DFT results

When Y4TiSb5 (P-3m1, #164) is calculated with r2SCAN+rVV10 (remark: the magnetic order is undecided), the largest atom-resolved magnetic moment is 0.70 Bohr magnetons, the J_s is 0.04 T, the modulus of the electron spin polarization P(E_F) is 1 % and the min(E_non-FM) − E_FM is 1 meV per magnetic atom.
We ran r2SCAN+U+rVV10 on FeSnSe2O6 (P1, #1) and found that its largest atom-resolved magnetic moment is 3.92 Bohr magnetons, its J_s is 0.00 T and its min(E_non-FM) − E_FM is -133 meV per magnetic atom.
When Mn2AlO2F3 (Pnma) is calculated with r2SCAN+U, the largest atom-resolved magnetic moment is 4.20 Bohr magnetons, the J_s is 0.00 T and the min(E_non-FM) − E_FM is -24 meV per magnetic atom.
When Mn3Rh3Si2B (P-62m, #189) is calculated with r²SCAN, the largest atom-resolved magnetic moment is 3.64 Bohr magnetons, the J_s is 1.30 T, the modulus of the electron spin polarization P(E_F) is 31 % and the min(E_non-FM) − E_FM is 83 meV per magnetic atom.
We ran r2SCAN+U on BaLaAgFeO5 (P4/nmm, #129) and found that its largest atom-resolved magnetic moment is 3.60 Bohr magnetons, its J_s is 0.00 T, its modulus of the electron spin polarization P(E_F) is 0.00 % and its min(E_non-FM) − E_FM is -6 meV per magnetic atom.
We ran r²SCAN on CsCr3H10 (C2/m) and found that its largest atom-resolved magnetic moment is 2.08 Bohr magnetons, its J_s is 0.00 T and its min(E_non-FM) − E_FM is -119 meV per magnetic atom.
When Mn3Al2 (R3, #146) is calculated with r²SCAN, the largest atom-resolved magnetic moment is 3.56 Bohr magnetons, the J_s is 0.00 T, the modulus of the electron spin polarization P(E_F) is 0.00 % and the min(E_non-FM) − E_FM is -101 meV per magnetic atom.
We ran GGA-PBEsol on Co7BeSi3 (R3m, #160) (remark: the magnetic order is undecided) and found that its largest atom-resolved magnetic moment is 1.50 Bohr magnetons, its J_s is 0.49 T, its modulus of the electron spin polarization P(E_F) is 42 % and its min(E_non-FM) − E_FM is 1 meV per magnetic atom.